* amorphous SiO2 with 4.1 OH per 100 Å² of surface, reaction O-H* + AlMe3 → O-AlMe2* + CH4 (AlMe3 = trimethylaluminium) at a full inhibitor layer of bis(dimethylamino)dimethylsilane (bound by SiMe2(NMe2)2 + H* → SiC4H12N* + C2H7N; 2.1 per nm²), 1.45 nm² surface unit cell: rev-vdW-DF2//r2SCAN+rVV10 (remark: not checked against measurements; one patch of a glass that a learned potential made; the slab has a lower form) energy of the transition state with respect to the separated reactants 0.20 eV, activation barrier from the adsorbed state 1.32 eV, ΔE_TS, inhibited minus uninhibited surface, each at its best site 0.99 eV, reaction energy before product desorption, relative to the separated reactants -1.40 eV, reaction energy from the separated reactants to the separated products -1.55 eV
* amorphous Al2O3 with 7.2 OH per 100 Å² of surface, reaction [CH3S]* + Mo(CO)6 → [CH3S]Mo(CO)5* + CO at a full inhibitor layer of methanethiol (bound by MeSH + OH* → CH3S* + H2O; 4.5 per nm²), 1.11 nm² surface unit cell: HSE06-D3(BJ)//r2SCAN+rVV10 (remark: not checked against measurements; one patch of a glass that a learned potential made; the slab has a lower form) energy of the transition state with respect to the separated reactants 0.50 eV, activation barrier from the adsorbed state 1.29 eV, reaction energy before product desorption, relative to the separated reactants 0.12 eV, reaction energy from the separated reactants to the separated products 0.13 eV
* amorphous Si-O-C network in which 9% of the atoms are C and none are H (model stoichiometry Si42C10O64), reaction Si-C + HF → Si-F + H-C of one molecule with one Si-C bond, at one 1.98 Å bond picked for a low product, with the attacked Si bonded to 3 O and 1 C, and the leaving C to 4 Si at angles of 108°, 108° and 120° to the bond: rev-vdW-DF2 on r2SCAN+rVV10 geometries (remark: barely checked against measurements; the glass is a bond-switching model; probably about 0.2 eV too low, to judge by coupled cluster on molecules) saddle-point energy (isolated molecule + pristine glass taken as zero) 1.59 eV, transition-state energy above the molecule's lowest state beside the bond 2.12 eV
* amorphous TiO2 with 4.1 OH per 100 Å² of surface, reaction O-[C6H11]* + Hf(NMe2)4 → O-Hf(NMe2)3* + [C6H11]NMe2 (Hf(NMe2)4 = tetrakis(dimethylamido)hafnium) at a full inhibitor layer of 3-hexyne (bound by hexyne + H* → C6H11*; 2.7 per nm²), 1.46 nm² surface unit cell: rev-vdW-DF2//r2SCAN+rVV10 (remark: not checked against measurements; one patch of a glass that a learned potential made) energy of the transition state with respect to the separated reactants 0.41 eV, activation barrier from the adsorbed state 0.94 eV, reaction energy before product desorption, relative to the separated reactants -1.34 eV, reaction energy from the separated reactants to the separated products -1.09 eV